First-principles data

Si(100)-(2×1) with two H atoms per dimer, one at each end, Cl atom (in Cl3In; bonded to In; one of 2 alike) of reacted InCl3 (inserted into a surface Si-Si bond), at a coverage of 0.85/nm² | r²SCAN ΔSCF on r²SCAN+rVV10 geometries (remark: its lab check passed, but had no case like this; other products may be lower) | Cl 2p3/2 core-electron binding energy (CEBE) from the adsorbate-free substrate's vacuum level on a scale anchored to one measured line: 202.71 eV
reaction Ti(N(CH3)2)2(NH)Cl2* → Ti(N(CH3)2)2Cl2* + NH* on N/Ti-terminated TiN(100) | harmonic transition-state theory on r²SCAN+rVV10//rev-vdW-DF2 (remark: the same calculation in rev-vdW-DF2 missed its lab check on barriers) | base-10 logarithm of the forward reaction rate constant in s⁻¹ at 200 °C: -11.4 | base-10 logarithm of the forward reaction rate constant in s⁻¹ at 300 °C: -7.1 | base-10 logarithm of the forward reaction rate constant in s⁻¹ at 400 °C: -4.1 | log₁₀(k_−1/s⁻¹), reverse step, per site with θ = 1 for each reacting adsorbate, T = 300 °C: 2.0